Relaxed structures from a DFT study of vanadium (V, which isn't a vacancy) on Al's site in YAl3N4 (Cm)

They can include metastable forms and reference structures, such as a clean host or a free molecule. Learned potentials proposed many of the starting structures, and made any amorphous part.

A periodic cell (Al26N36VY9, charge -3, atomic moments summing to 2.5 μB), relaxed in r2SCAN with forces of up to 0.18 eV/Å left:
72
Lattice="0 -9.8123 0 9.1326 0 5.0285 -8.6343 -4.9061 5.0669" pbc="T T T"
N 0.13 -8.234 1.247
N 0.127 -1.579 1.247
N 0.194 -4.907 1.322
Al 1.805 -8.2 2.057
Al 1.899 -4.905 2.066
Al 1.804 -1.609 2.056
Al -1.336 -8.204 2.396
Al -1.317 -4.91 2.421
Al -1.337 -1.614 2.396
Al 4.447 -9.814 2.557
N -1.205 -6.578 3.301
N -1.208 -3.241 3.304
N -1.239 -9.814 3.418
N 4.734 -4.909 3.392
N 4.597 -8.128 3.525
N 4.595 -1.688 3.526
N 1.218 -8.17 3.881
N 1.391 -4.902 3.908
N 1.217 -1.634 3.878
N -4.605 -9.813 3.981
N -4.542 -6.54 4.011
N -4.545 -3.274 4.008
N 7.005 -9.813 4.105
Al 0.376 -9.809 4.412
Al 6.335 -4.906 4.438
Al -5.46 -11.47 4.507
Al -5.458 -8.155 4.509
Al 6.241 -8.184 4.512
Al 0.335 -6.43 4.486
Al -5.431 -4.907 4.548
Al 0.334 -3.378 4.485
Al 6.239 -1.629 4.512
Y 3.059 -11.489 5.092
Y -2.685 -9.814 5.074
Y 3.062 -8.142 5.091
Y -2.554 -6.449 5.083
Y 3.287 -4.911 5.052
Y -2.558 -3.364 5.08
N 0.299 -12.858 6.449
N -2.543 -11.476 6.413
N 3.349 -9.816 6.386
N -2.543 -8.152 6.414
N 3.414 -6.526 6.425
N 3.414 -3.294 6.425
N -5.805 -11.463 6.509
N 0.117 -9.813 6.541
N -5.806 -8.161 6.51
N 6.002 -8.176 6.538
N 0.298 -6.767 6.451
N -2.812 -4.906 6.518
N 6.042 -4.908 6.468
N 6.004 -1.639 6.537
N -5.864 -4.905 6.568
V -0.842 -4.903 6.974
Al -0.815 -11.449 7.129
Al 5.058 -9.814 7.122
Al -0.814 -8.177 7.131
Al 5.109 -6.545 7.169
Al 5.109 -3.271 7.167
Al -4.046 -11.476 7.51
Al 1.902 -9.816 7.536
Al -4.046 -8.153 7.51
Al 1.907 -6.54 7.51
Al 1.906 -3.282 7.51
N 2.066 -11.45 8.518
N 2.067 -8.182 8.518
N 2.138 -4.911 8.508
N -1.435 -11.463 9.016
N -1.434 -8.161 9.017
Y 0.423 -4.905 9.896
Y 0.514 -11.454 10.073
Y 0.515 -8.172 10.074

A periodic cell (Al26N36VY9, charge -3, atomic moments summing to 3.6 μB), relaxed in r2SCAN with forces of up to 0.16 eV/Å left:
72
Lattice="0 -9.8123 0 9.1326 0 5.0285 -8.6343 -4.9061 5.0669" pbc="T T T"
N 0.13 -8.193 1.264
N 0.173 -4.863 1.287
N 0.131 -1.589 1.281
Al 1.827 -8.207 2.026
Al 1.826 -1.605 2.041
Al 1.865 -4.883 2.053
Al -1.334 -8.178 2.404
Al -1.309 -4.889 2.41
Al -1.332 -1.623 2.418
Al 4.491 -9.815 2.515
N -1.178 -6.531 3.337
N -1.217 -9.801 3.421
N 4.675 -4.924 3.445
N -1.17 -3.263 3.374
N 4.602 -8.149 3.518
N 4.634 -1.679 3.483
N 1.274 -8.212 3.836
N 1.328 -4.893 3.902
N 1.275 -1.606 3.88
N -4.512 -13.057 4.026
N -4.617 -9.809 3.979
N 7.19 -6.557 3.962
N -4.544 -6.543 4.03
N 7.155 -3.316 3.963
N 7.016 -9.784 4.167
Al 0.393 -9.802 4.426
Al 0.418 -6.555 4.376
Al 0.418 -3.257 4.447
Al -5.47 -11.462 4.495
Al -5.476 -8.155 4.5
Al 6.245 -8.168 4.521
Al -5.414 -4.889 4.543
Al 6.3 -4.928 4.467
Al 6.28 -1.637 4.461
Y 3.139 -11.451 5.072
Y -2.692 -9.854 5.06
Y 3.081 -8.128 5.113
Y -2.562 -6.531 5.101
Y 3.212 -4.903 5.085
Y -2.539 -3.327 5.135
N 0.306 -6.826 6.255
N 0.243 -12.878 6.39
N 3.363 -9.803 6.393
N -2.599 -8.227 6.411
N -2.789 -4.931 6.435
N 3.411 -3.261 6.416
N -2.579 -11.461 6.457
N -5.826 -11.449 6.505
N 0.11 -9.812 6.541
N -5.814 -8.164 6.515
N 3.395 -6.506 6.455
N -5.846 -4.902 6.537
N 6.039 -4.904 6.508
N 6.018 -1.644 6.549
N 6.002 -8.15 6.564
Al -0.831 -11.452 7.133
Al 5.072 -9.806 7.131
Al -0.857 -8.14 7.121
Al 5.088 -6.531 7.19
V -0.812 -5.211 7.188
Al 5.103 -3.261 7.176
Al -4.083 -11.471 7.535
Al 1.89 -9.808 7.52
Al -4.067 -8.182 7.524
Al 1.829 -6.507 7.513
Al 1.878 -3.263 7.479
N 2.049 -11.445 8.497
N 2.059 -8.182 8.494
N 2.152 -4.849 8.51
Y 0.456 -4.907 9.937
Y 0.484 -8.121 10.021
Y 0.511 -11.43 10.067

A periodic cell (Al26N36VY9, charge -1, atomic moments summing to 2.5 μB), relaxed in r2SCAN with forces of up to 0.25 eV/Å left:
72
Lattice="0 -9.8123 0 9.1326 0 5.0285 -8.6343 -4.9061 5.0669" pbc="T T T"
N 0.138 -8.188 1.313
N 0.163 -4.907 1.327
N 0.137 -1.627 1.312
Al 1.841 -8.187 2.062
Al 1.865 -4.906 2.074
Al 1.841 -1.626 2.062
Al -1.334 -8.176 2.445
Al -1.318 -4.908 2.442
Al -1.334 -1.636 2.444
Al 4.524 -9.813 2.508
N -1.215 -9.812 3.431
N -1.198 -6.545 3.41
N 4.714 -4.908 3.419
N -1.201 -3.269 3.41
N 4.654 -8.151 3.47
N 4.652 -1.663 3.472
N 1.283 -8.189 3.906
N 1.323 -4.905 3.935
N 1.281 -1.622 3.905
N -4.623 -9.812 3.977
N -4.606 -6.531 3.995
N -4.605 -3.282 3.996
N 7.091 -9.812 4.072
Al 0.403 -9.812 4.437
Al 6.327 -4.908 4.447
Al -5.495 -11.455 4.496
Al -5.496 -8.17 4.496
Al 6.28 -8.175 4.488
Al 0.41 -6.54 4.454
Al -5.523 -4.907 4.49
Al 0.409 -3.274 4.453
Al 6.279 -1.638 4.49
Y 3.235 -4.91 5.05
Y 3.156 -11.464 5.067
Y -2.698 -9.814 5.055
Y 3.16 -8.167 5.067
Y -2.65 -6.498 5.09
Y -2.648 -3.32 5.093
N 0.224 -12.917 6.422
N -2.565 -11.457 6.401
N 3.366 -9.815 6.39
N -2.566 -8.171 6.401
N 0.222 -6.709 6.424
N 3.4 -6.534 6.402
N 3.4 -3.284 6.402
N -5.814 -11.45 6.516
N 0.119 -9.813 6.511
N -5.813 -8.174 6.516
N 6.02 -8.166 6.535
N -5.837 -4.907 6.522
N -2.665 -4.911 6.488
N 6.047 -4.906 6.494
N 6.022 -1.647 6.534
Al -0.842 -11.435 7.123
Al 5.07 -9.813 7.133
Al -0.844 -8.191 7.124
V -0.77 -4.908 7.068
Al 5.091 -6.537 7.153
Al 5.091 -3.275 7.154
Al -4.052 -11.455 7.511
Al 1.892 -9.814 7.507
Al -4.053 -8.172 7.512
Al 1.896 -6.565 7.477
Al 1.896 -3.25 7.478
N 2.03 -11.446 8.494
N 2.029 -8.181 8.492
N 1.98 -4.908 8.451
N -1.429 -11.455 9.006
N -1.431 -8.171 9.007
Y 0.508 -11.449 10.082
Y 0.507 -8.177 10.08
Y 0.442 -4.907 10.052

A periodic cell (Al26N36VY9, charge +1, atomic moments summing to 0.9 μB), relaxed in r2SCAN with forces of up to 0.14 eV/Å left:
72
Lattice="0 -9.8123 0 9.1326 0 5.0285 -8.6343 -4.9061 5.0669" pbc="T T T"
Y 0.004 -9.817 0.031
N 0.153 -8.172 1.349
N 0.152 -1.647 1.35
N 0.146 -4.909 1.35
Al 1.86 -8.17 2.082
Al 1.857 -4.907 2.078
Al 1.86 -1.645 2.082
Al -1.344 -4.908 2.446
Al -1.335 -8.178 2.453
Al -1.335 -1.638 2.454
N -1.208 -9.814 3.431
N 4.713 -8.176 3.424
N -1.228 -6.545 3.445
N 4.715 -4.907 3.421
N -1.229 -3.273 3.445
N 4.713 -1.636 3.425
N 1.294 -8.177 3.949
N 1.289 -4.907 3.947
N 1.291 -1.638 3.948
N -4.63 -9.813 3.961
N -4.63 -6.536 3.972
N -4.632 -3.278 3.971
Al 0.406 -6.545 4.426
Al 0.405 -3.271 4.426
Al -5.515 -11.445 4.483
Al 0.406 -9.813 4.457
Al -5.515 -8.181 4.484
Al 6.308 -8.143 4.469
Al -5.528 -4.908 4.48
Al 6.322 -4.908 4.457
Al 6.308 -1.672 4.469
Y -2.704 -9.811 5.037
Y 3.216 -8.174 5.045
Y 3.218 -4.91 5.038
Y 3.213 -1.643 5.045
Y -8.622 -11.445 5.067
Y -8.622 -8.184 5.066
Y -2.706 -6.53 5.065
Y -2.709 -3.279 5.064
N -2.561 -11.452 6.385
N 3.36 -9.815 6.38
N -2.562 -8.17 6.385
N 3.369 -6.539 6.389
N 3.368 -3.278 6.389
N -5.811 -11.447 6.521
N 0.107 -9.812 6.508
N -5.811 -8.18 6.522
N 6.033 -8.177 6.488
N 0.121 -6.554 6.501
N -5.797 -4.907 6.522
N -2.503 -4.904 6.486
N 6.033 -4.907 6.493
N 0.124 -3.258 6.499
N 6.033 -1.637 6.489
Al -0.866 -11.424 7.144
Al 5.064 -9.813 7.121
Al -0.867 -8.2 7.144
Al 5.074 -6.537 7.127
Al 5.073 -3.277 7.127
V -0.803 -4.906 7.173
Al -4.048 -11.442 7.499
Al 1.884 -9.813 7.494
Al -4.049 -8.183 7.5
Al 1.91 -6.552 7.511
Al -4.078 -4.907 7.545
Al 1.908 -3.262 7.511
N 2.007 -11.445 8.482
N 2.007 -8.181 8.482
N 1.971 -4.907 8.485
N -1.422 -11.445 9.006
N -1.422 -8.181 9.005
N -1.437 -4.907 9.004

A periodic cell (Al53N72VY18, charge +2), relaxed in r2SCAN:
144
Lattice="-6.4205 -3.2708 -10.0826 -5.9223 -11.4476 0.0128 -11.8446 6.5415 0.0256" pbc="T T T"
Y -18.245 -9.793 -10.036
Y -18.249 -6.559 -10.04
N -12.184 -13.082 -8.731
N -12.191 -9.807 -8.732
N -12.192 -6.548 -8.728
N -18.112 -4.925 -8.723
N -12.189 -3.268 -8.723
N -18.108 -1.639 -8.713
N -12.189 0.018 -8.735
N -18.103 1.641 -8.716
N -15.489 -9.764 -8.56
N -21.325 -8.175 -8.585
N -17.974 -8.175 -8.576
N -9.521 -8.176 -8.62
N -15.488 -6.589 -8.558
N -21.36 -4.905 -8.587
N -9.522 -4.906 -8.623
N -15.445 -3.283 -8.594
N -9.524 -1.624 -8.615
N -15.435 0 -8.597
Al -10.479 -9.806 -7.992
Al -22.331 -6.53 -7.963
Al -10.476 -6.543 -7.993
Al -10.482 -3.278 -7.985
Al -16.41 -1.632 -7.968
Al -10.508 -0.045 -7.96
Al -16.409 1.628 -7.973
V -16.341 -8.176 -7.917
Al -16.433 -4.861 -7.945
Al -13.597 -9.812 -7.56
Al -19.643 -8.176 -7.555
Al -13.6 -6.542 -7.559
Al -19.603 -4.898 -7.613
Al -7.749 -4.905 -7.637
Al -13.671 -3.269 -7.615
Al -19.595 -1.633 -7.609
Al -7.745 -1.639 -7.634
Al -13.68 -0.008 -7.623
N -7.629 -6.54 -6.651
N -7.626 -3.269 -6.652
N -13.55 -11.452 -6.63
N -13.563 -8.177 -6.606
N -19.44 -6.552 -6.625
N -13.553 -4.903 -6.623
N -19.471 -3.276 -6.622
N -13.547 -1.631 -6.631
N -13.517 1.646 -6.637
N -11.067 -9.809 -6.124
N -16.922 -8.175 -6.145
N -11.065 -6.544 -6.122
N -16.97 -4.892 -6.094
N -11.047 -3.274 -6.115
N -16.973 -1.633 -6.104
N -5.122 -1.634 -6.134
N -11.047 -0.014 -6.109
N -16.966 1.636 -6.109
Al -11.932 -11.455 -5.595
Al -11.928 -8.176 -5.581
Al -17.866 -6.483 -5.559
Al -11.933 -4.9 -5.597
Al -17.867 -3.252 -5.58
Al -6.013 -3.272 -5.625
Al -11.941 -1.652 -5.592
Al -17.861 0.003 -5.597
Al -11.943 1.579 -5.571
Y -9.131 -9.807 -5.038
Y -15.005 -8.176 -4.95
Y -20.966 -6.539 -5.008
Y -9.127 -6.538 -5.041
Y -15.036 -4.897 -4.997
Y -9.114 -3.277 -5.032
Y -15.046 -1.634 -5.014
Y -9.111 -0.015 -5.017
Y -15.045 1.635 -5.021
N -8.981 -11.445 -3.693
N -8.992 -8.172 -3.684
N -8.992 -4.911 -3.675
N -14.898 -3.262 -3.655
N -8.983 -1.649 -3.669
N -14.901 0.005 -3.674
N -8.976 1.617 -3.667
N -14.901 3.272 -3.68
N -12.25 -8.179 -3.562
N -18.144 -6.54 -3.564
N -14.894 -6.527 -3.643
N -6.313 -6.542 -3.579
N -12.239 -4.902 -3.562
N -6.314 -3.274 -3.583
N -12.235 -1.634 -3.561
N -6.313 -0.008 -3.576
N -12.221 1.64 -3.578
N -18.157 -3.266 -3.546
Al -7.277 -8.173 -2.958
Al -7.268 -4.909 -2.97
Al -13.184 -6.533 -2.915
Al -19.126 -4.893 -2.923
Al -13.194 -3.264 -2.924
Al -7.269 -1.643 -2.949
Al -13.201 -0.003 -2.931
Al -7.268 1.618 -2.932
Al -13.199 3.272 -2.936
Al -10.48 -8.189 -2.586
Al -10.491 -4.906 -2.596
Al -16.389 -3.263 -2.558
Al -4.543 -3.272 -2.597
Al -10.479 -1.629 -2.581
Al -16.386 0.002 -2.565
Al -4.541 -0.006 -2.594
Al -10.458 1.631 -2.561
Al -16.384 -6.535 -2.548
N -10.352 -9.815 -1.597
N -10.378 -6.546 -1.589
N -16.262 -4.901 -1.568
N -4.42 -4.903 -1.61
N -10.373 -3.273 -1.584
N -16.261 -1.631 -1.573
N -4.423 -1.639 -1.611
N -10.347 -0.005 -1.585
N -10.335 3.272 -1.588
N -7.855 -8.167 -1.081
N -7.852 -4.907 -1.091
N -7.845 -1.646 -1.069
N -13.763 0.004 -1.069
N -1.927 0.006 -1.099
N -7.842 1.628 -1.068
N -13.759 3.273 -1.074
N -13.737 -6.538 -1.041
N -13.739 -3.272 -1.046
Al -8.731 -6.537 -0.656
Al -8.728 -3.275 -0.651
Al -8.739 -9.811 -0.571
Al -14.651 -4.903 -0.557
Al -2.808 -1.636 -0.585
Al -8.734 -0.005 -0.558
Al -14.652 1.64 -0.558
Al -8.723 3.269 -0.555
Al -14.647 -1.63 -0.55
Y -5.929 -11.448 0.006
Y -5.919 -8.177 0.004
Y -5.915 -4.905 -0.003
Y -5.907 -1.635 0.011
Y -11.845 0.002 0.021
Y -5.915 1.635 0.009
Y -11.839 3.273 0.025

A periodic cell (Al53N72VY18, atomic moments summing to 1.8 μB), relaxed in r2SCAN:
144
Lattice="-6.4205 -3.2708 -10.0826 -5.9223 -11.4476 0.0128 -11.8446 6.5415 0.0256" pbc="T T T"
Y -18.261 -3.27 -10.054
Y -18.258 0.001 -10.056
Y -18.24 -9.799 -10.036
Y -18.239 -6.55 -10.034
N -12.19 -13.085 -8.72
N -15.392 -9.903 -8.654
N -12.181 -9.815 -8.73
N -12.181 -6.539 -8.729
N -15.39 -6.449 -8.652
N -18.112 -4.905 -8.703
N -12.193 -3.27 -8.723
N -18.114 -1.633 -8.707
N -12.192 0.003 -8.719
N -18.111 1.636 -8.707
N -21.358 -8.175 -8.579
N -18.085 -8.175 -8.649
N -9.52 -8.178 -8.612
N -21.364 -4.907 -8.583
N -9.52 -4.911 -8.613
N -15.443 -3.251 -8.604
N -9.524 -1.654 -8.617
N -15.444 0.003 -8.6
Al -10.482 -9.813 -7.991
Al -22.327 -6.541 -7.957
Al -10.482 -6.544 -7.99
Al -16.4 -4.879 -7.975
Al -10.486 -3.28 -7.987
Al -16.408 -1.627 -7.972
Al -10.481 -0.024 -7.99
Al -16.404 1.637 -7.97
V -16.291 -8.176 -7.937
Al -13.665 -9.84 -7.631
Al -19.598 -8.175 -7.567
Al -13.664 -6.512 -7.629
Al -19.6 -4.904 -7.597
Al -7.753 -4.908 -7.628
Al -13.677 -3.262 -7.615
Al -19.599 -1.634 -7.602
Al -7.755 -1.643 -7.629
Al -13.679 0.002 -7.611
N -13.6 -8.177 -6.668
N -13.555 -11.458 -6.628
N -19.487 -6.529 -6.601
N -7.637 -6.542 -6.639
N -13.554 -4.894 -6.624
N -19.478 -3.267 -6.614
N -7.633 -3.275 -6.642
N -13.553 -1.632 -6.627
N -13.567 1.628 -6.614
N -11.071 -9.81 -6.126
N -11.072 -6.546 -6.124
N -16.974 -4.903 -6.101
N -11.052 -3.272 -6.117
N -16.975 -1.633 -6.103
N -5.132 -1.637 -6.129
N -11.056 0.001 -6.117
N -16.979 1.633 -6.104
N -17.03 -8.175 -6.011
Al -11.946 -11.452 -5.605
Al -11.965 -8.178 -5.62
Al -17.88 -6.529 -5.56
Al -6.023 -6.542 -5.614
Al -11.944 -4.903 -5.6
Al -17.865 -3.268 -5.588
Al -6.02 -3.273 -5.619
Al -11.941 -1.636 -5.601
Al -11.96 1.626 -5.573
Y -9.141 -9.813 -5.038
Y -15.062 -8.173 -5.008
Y -9.141 -6.541 -5.035
Y -15.049 -4.905 -5.009
Y -9.126 -3.271 -5.03
Y -15.047 -1.641 -5.012
Y -3.214 -1.634 -5.029
Y -9.131 0.004 -5.032
Y -15.062 1.63 -5.002
N -8.987 -11.438 -3.68
N -8.987 -8.178 -3.69
N -14.904 -6.539 -3.657
N -8.984 -4.91 -3.685
N -14.9 -3.274 -3.658
N -8.985 -1.633 -3.686
N -14.908 -0.009 -3.66
N -8.987 1.636 -3.68
N -14.906 3.269 -3.66
N -12.243 -8.177 -3.571
N -6.313 -6.545 -3.573
N -12.234 -4.907 -3.559
N -6.315 -3.27 -3.578
N -12.238 -1.636 -3.559
N -6.314 0.003 -3.581
N -18.168 -6.531 -3.525
N -18.155 -3.273 -3.548
N -12.246 1.625 -3.538
Al -7.277 -8.183 -2.956
Al -7.275 -1.629 -2.954
Al -13.196 -6.541 -2.925
Al -19.128 -4.901 -2.914
Al -7.277 -4.909 -2.95
Al -13.194 -3.273 -2.921
Al -13.204 -0.005 -2.921
Al -7.28 1.637 -2.947
Al -13.201 3.27 -2.922
Al -10.473 -8.179 -2.583
Al -16.392 -6.536 -2.554
Al -10.467 -4.905 -2.576
Al -16.387 -3.272 -2.556
Al -4.548 -3.272 -2.583
Al -10.47 -1.631 -2.576
Al -16.391 -0.006 -2.554
Al -4.549 0.004 -2.587
Al -10.471 1.636 -2.569
N -10.352 -9.81 -1.59
N -10.351 -6.545 -1.593
N -16.259 -4.904 -1.565
N -4.426 -4.908 -1.598
N -10.348 -3.267 -1.59
N -16.262 -1.64 -1.567
N -4.426 -1.633 -1.602
N -10.345 0.001 -1.585
N -10.341 3.274 -1.585
N -7.839 -8.194 -1.098
N -13.747 -6.539 -1.05
N -7.849 -4.907 -1.085
N -7.837 -1.62 -1.098
N -13.768 -0.004 -1.055
N -1.925 -0.002 -1.087
N -7.842 1.641 -1.079
N -13.769 3.269 -1.055
N -13.747 -3.273 -1.047
Al -8.735 -9.818 -0.566
Al -8.724 -6.563 -0.588
Al -2.811 -4.908 -0.571
Al -8.722 -3.251 -0.586
Al -2.813 -1.637 -0.573
Al -8.73 0.007 -0.566
Al -8.726 3.276 -0.558
Al -14.645 -4.906 -0.54
Al -14.648 -1.64 -0.539
Y -5.921 -8.183 0.009
Y -17.762 -4.906 0.039
Y -5.924 -4.906 0.013
Y -5.922 -1.631 0.008
Y -5.92 1.638 0.013

A periodic cell (Al53N72VY18, charge -1, atomic moments summing to 2.5 μB), relaxed in r2SCAN with forces of up to 0.10 eV/Å left:
144
Lattice="-6.4205 -3.2708 -10.0826 -5.9223 -11.4476 0.0128 -11.8446 6.5415 0.0256" pbc="T T T"
Y -12.351 -8.179 -10.063
Y -18.255 -0.008 -10.054
Y -18.189 -9.775 -10.018
Y -24.169 -8.18 -10.039
Y -18.184 -6.576 -10.011
Y -18.252 -3.285 -10.048
N -12.204 -13.082 -8.723
N -15.347 -9.993 -8.713
N -12.175 -9.82 -8.73
N -12.175 -6.537 -8.73
N -15.341 -6.363 -8.711
N -18.111 -4.91 -8.687
N -12.203 -3.27 -8.729
N -18.117 -1.64 -8.705
N -12.201 0.004 -8.709
N -18.124 1.627 -8.706
N -21.4 -8.175 -8.559
N -18.211 -8.178 -8.629
N -9.519 -8.183 -8.602
N -21.366 -4.911 -8.571
N -9.524 -4.915 -8.603
N -15.444 -3.233 -8.605
N -9.532 -1.673 -8.616
N -15.452 0.009 -8.595
Al -10.486 -9.817 -7.987
V -16.297 -8.178 -7.985
Al -10.487 -6.546 -7.986
Al -16.384 -4.88 -7.981
Al -10.498 -3.284 -7.988
Al -16.408 -1.624 -7.969
Al -10.477 -0.025 -8
Al -16.419 1.635 -7.959
Al -22.344 -6.538 -7.949
Al -13.688 -9.853 -7.658
Al -13.685 -6.503 -7.653
Al -19.599 -4.913 -7.585
Al -7.761 -4.913 -7.624
Al -13.682 -3.262 -7.615
Al -19.599 -1.641 -7.596
Al -7.767 -1.645 -7.632
Al -13.685 0.008 -7.601
Al -19.651 -8.176 -7.536
N -13.623 -8.18 -6.693
N -13.56 -11.462 -6.629
N -19.522 -6.516 -6.564
N -7.639 -6.548 -6.636
N -13.557 -4.894 -6.622
N -19.474 -3.269 -6.608
N -7.639 -3.277 -6.644
N -13.559 -1.637 -6.624
N -13.609 1.613 -6.578
N -11.078 -9.807 -6.124
N -11.08 -6.549 -6.123
N -16.973 -4.911 -6.094
N -11.061 -3.273 -6.119
N -16.972 -1.635 -6.097
N -5.149 -1.634 -6.126
N -11.072 0.004 -6.117
N -16.997 1.632 -6.097
N -17.09 -8.177 -5.94
Al -11.957 -11.446 -5.605
Al -11.986 -8.178 -5.631
Al -6.027 -6.55 -5.608
Al -11.95 -4.904 -5.598
Al -17.858 -3.277 -5.585
Al -6.032 -3.271 -5.616
Al -11.946 -1.633 -5.6
Al -11.985 1.636 -5.557
Al -17.899 -6.538 -5.543
Y -9.145 -9.828 -5.043
Y -15.1 -8.165 -5.027
Y -9.15 -6.551 -5.038
Y -15.046 -4.907 -5.002
Y -9.136 -3.266 -5.035
Y -15.044 -1.644 -5.003
Y -3.243 -1.639 -5.005
Y -9.144 0.022 -5.044
Y -15.091 1.625 -4.974
N -8.987 -11.439 -3.664
N -8.98 -8.193 -3.707
N -14.898 -6.543 -3.653
N -8.971 -4.911 -3.703
N -8.985 -1.619 -3.708
N -8.992 1.648 -3.685
N -12.24 -8.178 -3.577
N -6.304 -6.552 -3.572
N -12.23 -4.907 -3.563
N -14.889 -3.274 -3.646
N -6.308 -3.268 -3.578
N -12.236 -1.634 -3.556
N -14.907 -0.019 -3.643
N -6.312 0.011 -3.584
N -14.906 3.266 -3.64
N -18.17 -6.524 -3.489
N -18.143 -3.282 -3.543
N -12.254 1.617 -3.504
Al -7.275 -8.196 -2.964
Al -7.271 -4.911 -2.953
Al -7.278 -1.618 -2.968
Al -7.285 1.648 -2.953
Al -13.188 -6.544 -2.918
Al -19.127 -4.905 -2.898
Al -13.18 -3.273 -2.906
Al -13.202 -0.009 -2.904
Al -13.201 3.269 -2.907
Al -10.466 -8.18 -2.591
Al -10.453 -4.907 -2.585
Al -4.549 -3.273 -2.566
Al -10.46 -1.63 -2.582
Al -4.554 0.006 -2.579
Al -10.469 1.64 -2.565
Al -16.384 -6.537 -2.545
Al -16.375 -3.28 -2.544
Al -16.388 -0.018 -2.538
N -10.349 -9.809 -1.589
N -10.332 -6.549 -1.626
N -16.233 -4.907 -1.551
N -4.424 -4.915 -1.587
N -10.331 -3.266 -1.623
N -16.253 -1.651 -1.551
N -4.427 -1.632 -1.589
N -10.342 0.002 -1.587
N -10.331 3.277 -1.575
N -7.833 -8.206 -1.124
N -7.83 -4.908 -1.101
N -7.835 -1.606 -1.128
N -1.921 -0.004 -1.07
N -7.842 1.646 -1.082
N -13.721 -6.54 -1.036
N -13.719 -3.271 -1.027
N -13.768 -0.008 -1.036
N -13.773 3.267 -1.038
Al -8.731 -9.816 -0.566
Al -8.72 -6.561 -0.584
Al -2.809 -4.913 -0.556
Al -8.718 -3.254 -0.583
Al -2.812 -1.636 -0.557
Al -8.725 0.009 -0.574
Al -8.713 3.285 -0.551
Al -14.615 -4.906 -0.517
Al -14.637 -1.652 -0.52
Y -5.938 -8.18 0.007
Y -5.946 -1.634 0.008
Y -5.922 1.648 0.013
